Simulation summary

| Crystal | Space group | Method | Result |
|---|---|---|---|
| BaCrCl₄ | C2/m, #12 | r2SCAN+U+rVV10 | mean Bader charge (Ba) 1.63 e; mean Bader charge (Cr) 1.36 e; mean Bader charge (Cl) -0.75 e |
| Ta₄NiGa | I422, #97 | DFT-r2SCAN | mean Bader charge (Ta) 0.62 e; mean Bader charge (Ni) -1.38 e; mean Bader charge (Ga) -1.11 e |
| bischofite (MgCl₂·6H₂O) | - | r2SCAN+rVV10 | mean Bader charge (Mg) 1.79 e; mean Bader charge (O) -1.28 e; mean Bader charge (H) 0.62 e; mean Bader charge (Cl) -0.76 e |
| Sc₂GaP | Cmcm, #63 | DFT-r2SCAN | mean Bader charge (Sc) 1.61 e; mean Bader charge (Ga) -1.36 e; mean Bader charge (P) -1.86 e |
| Ti₄GaN₂ | Cmcm, #63 | DFT-r2SCAN | mean Bader charge (Ti) 1.35 e; mean Bader charge (Ga) -1.60 e; mean Bader charge (N) -1.91 e |
| Er₁₁In₆Si₄ | I4/mmm, #139 | DFT-r2SCAN | mean Bader charge (Er) 1.44 e; mean Bader charge (In) -1.25 e; mean Bader charge (Si) -2.10 e |
| FeCr2TiO6 | P1 | r2SCAN+U | mean Bader charge (Fe) 1.49 e; mean Bader charge (Cr) 1.87 e; mean Bader charge (Ti) 2.35 e; mean Bader charge (O) -1.27 e |
| K₃Eu(AsO₄)₂ | P2₁/m, #11 | DFT-r2SCAN | mean Bader charge (K) 0.87 e; mean Bader charge (Eu) 2.19 e; mean Bader charge (As) 2.78 e; mean Bader charge (O) -1.30 e |
| Ti2FeGa | P4/mmm | DFT-r2SCAN | mean Bader charge (Ti) 1.16 e; mean Bader charge (Fe) -1.19 e; mean Bader charge (Ga) -1.12 e |
| Pd₈Sb₂Te | C2/m, #12 | DFT-r2SCAN | mean Bader charge (Pd) -0.19 e; mean Bader charge (Sb) 0.62 e; mean Bader charge (Te) 0.28 e |
| BaMgB₁₂ | Fm3̄m, #225 | DFT-r2SCAN | mean Bader charge (Ba) 1.43 e; mean Bader charge (Mg) 1.77 e; mean Bader charge (B) -0.27 e |
| Li2ZnGe | F-43m | DFT-r2SCAN | mean Bader charge (Li) 0.86 e; mean Bader charge (Zn) -0.23 e; mean Bader charge (Ge) -1.49 e |
| U₃Hf₂ZrN₆ | C2/m, #12 | DFT-r2SCAN | mean Bader charge (U) 1.53 e; mean Bader charge (Hf) 2.18 e; mean Bader charge (Zr) 2.07 e; mean Bader charge (N) -1.84 e |
| Rb₂CePaTe₄ | P2/m, #10 | r2SCAN+rVV10 | mean Bader charge (Rb) 0.77 e; mean Bader charge (Ce) 1.67 e; mean Bader charge (Pa) 1.81 e; mean Bader charge (Te) -1.26 e |
| Ca₂MgPd₂Ga₅ | P4/mbm, #127 | DFT-r2SCAN | mean Bader charge (Ca) 1.35 e; mean Bader charge (Mg) 1.50 e; mean Bader charge (Pd) -0.95 e; mean Bader charge (Ga) -0.46 e |
| niobium dioxide bromide | Pnma, #62 | r2SCAN+rVV10 | mean Bader charge (Nb) 2.76 e; mean Bader charge (O) -1.13 e; mean Bader charge (Br) -0.51 e |